DFT results

| Compound | Symmetry | System | measured | Theory | Remark | Result |
|---|---|---|---|---|---|---|
| ScPtPdZn | I-4m2, tetragonal | - | - | GGA-PBEsol | - | bulk modulus 161 GPa |
| MgSbSe2I | C2/m, monoclinic | under uniaxial strain of +0.8% in the [100] direction | - | MACE-MPA-0 (machine-learned potential) | - | energy relative to the unstrained cell 0.159 meV/atom; uniaxial stress, positive in tension 0.226 GPa |
| Pd2CuSn4 | R-3m, rhombohedral | under 4 GPa | - | HSE | - | lowest optical phonon at the zone centre (negative if imaginary) 57.78 cm⁻¹ |
| wurtzite BeO | P63mc | +2% uniaxial strain along [11-20], other dimensions held | unstrained BeO (wurtzite, P63mc): band gap 10.63 eV (77 K, direct) | PBEsol+D3(BJ) | - | calculated smallest direct gap 7.219 eV |
| Zr2SiAsTe2 | P-4m2 | +0.75% biaxial strain in the (001) plane | - | rVV10 | - | lowest optical phonon at the zone centre (negative if imaginary) 63.32 cm⁻¹ |
| Cs2LiInCl6 | P-3m1, trigonal | - | - | GGA-PBEsol | - | hole mass (harmonic mean over directions) 1.806 m_e; shear modulus (Hill average) 5.82 GPa; Young's modulus (Hill average) 15.33 GPa; elastic constant C11 27.50 GPa; elastic constant C12 9.27 GPa |
| Ba2AuN | R3m | - | - | HSE | - | volume 28.4 Å³/atom |
| BaFe2C2 | I4/mmm, tetragonal | +3% (001) biaxial strain | - | HSE | without LO-TO splitting | highest zone-center phonon frequency 578 cm-1 |